DFT results

At the LDA level, Al4PN3 in P-43m shows a Vickers hardness predicted by an empirical model of 12.97 GPa, a longitudinal sound speed in the polycrystalline material of 9.536 km/s, a transverse sound velocity v$_{t}$ of the polycrystalline aggregate of 5.309 km/s and a Debye characteristic temperature from elastic data of 762.0 K. Experiment gives Ge (Fd-3m) a Vickers hardness of 7.5 GPa (single crystal, 300 K), a longitudinal speed of sound of 5.5 km/s (single crystal), a transverse speed of sound of 3.18 km/s (298 K, quasi-isotropic) and a Debye temperature of 370 K (diamond structure, approximate value). At the PET-MAD-S 1.6 (machine-learned potential) level, germanium shows a Vickers hardness predicted by an empirical model of 5.427 GPa, a longitudinal sound speed in the polycrystalline material of 4.538 km/s, a transverse sound velocity v$_{t}$ of the polycrystalline aggregate of 2.618 km/s and a Debye characteristic temperature from elastic data of 304.3 K. Measurements on GaAs (F-43m) find a Knoop hardness of 7.5 GPa (sphalerite, single crystal, 25 g load, varies with orientation), a longitudinal speed of sound of 5.09 km/s (298 K), a transverse speed of sound of 3.35 km/s (single crystal, 300 K, piezoelectrically active shear mode) and a Debye temperature of 344 K (cubic). At the PET-OMAD-S (machine-learned potential) level, gallium arsenide shows a Vickers hardness predicted by an empirical model of 5.676 GPa, a longitudinal sound speed in the polycrystalline material of 4.639 km/s, a transverse sound velocity v$_{t}$ of the polycrystalline aggregate of 2.667 km/s and a Debye characteristic temperature from elastic data of 311.3 K. Experimentally, GaSb (F-43m) has a Knoop hardness of 448 kgf/mm² (single crystal), a longitudinal speed of sound of 4.3 km/s, a transverse speed of sound of 2.52 km/s and a Debye temperature of 267 K. According to LDA, gallium antimonide has a Vickers hardness predicted by an empirical model of 5.057 GPa, a longitudinal sound speed in the polycrystalline material of 4.195 km/s, a transverse sound velocity v$_{t}$ of the polycrystalline aggregate of 2.419 km/s and a Debye characteristic temperature from elastic data of 264.0 K. As measured, Sn (Fd-3m) has a Debye temperature of 210 K (gray, calorimetric, low-temperature limit). As measured, Sn (I41/amd) has a longitudinal speed of sound of 3380 m/s (293 K) and a transverse speed of sound of 1670 m/s (298 K, rolled). As measured, Sn (bct, I41/amd) has a Vickers hardness of 5 kgf/mm² (annealed). According to GFN1-xTB (tight binding), alpha-Sn in Fd-3m has a Vickers hardness predicted by an empirical model of 2.578 GPa, a longitudinal sound speed in the polycrystalline material of 3.772 km/s, a transverse sound velocity v$_{t}$ of the polycrystalline aggregate of 1.727 km/s and a Debye characteristic temperature from elastic data of 178.1 K. Experiment gives Si (Fd-3m) a microindentation hardness of 1150 kgf/mm², a longitudinal speed of sound of 8.95 km/s (298 K, isotropic average from elastic moduli), a transverse speed of sound of 5.34 km/s and a Debye temperature of 658 K (value at 0 K). According to SevenNet-0 (machine-learned potential), silicon has a Vickers hardness predicted by an empirical model of 7.718 GPa, a longitudinal sound speed in the polycrystalline material of 8.522 km/s, a transverse sound velocity v$_{t}$ of the polycrystalline aggregate of 4.727 km/s and a Debye characteristic temperature from elastic data of 573.8 K.